## HfTiSi2O8 (001) surface (space group Immm), 9.6 Å film
HSE06 results
calculated direct gap E_g,dir: 2.476 eV

## LaScNiP2 (space group P63mc)
HISS+SOC results
remark: doubtful: the gap is so narrow that the bands may be crossed or inverted
calculated direct gap E_g,dir: 0.658 eV